According to MACE-MPA-0 (machine-learned potential), ZrNiAl-type AlGdPd has an elastic constant C44 of 49.93 GPa, a Poisson's ratio (Hill average) of 0.318, a longitudinal speed of sound in a polycrystal of 4.007 km/s, a transverse speed of sound in a polycrystal of 2.072 km/s and an elastic Debye temperature of 251.4 K.

At the PET-MAD-S 1.6 (machine-learned potential) level, Br₆Cs₂MgPd (I4/mmm) shows an elastic constant C44 of 8.60 GPa, a Poisson's ratio (Hill average) of 0.237, a longitudinal speed of sound in a polycrystal of 2.738 km/s, a transverse speed of sound in a polycrystal of 1.607 km/s and an elastic Debye temperature of 166.7 K.